Computed values

Formula  Symmetry  Theory  Average volume per atom [A^3/atom]
Ca2Pt3Ga  R-3m, #166  rev-vdW-DF2  18.6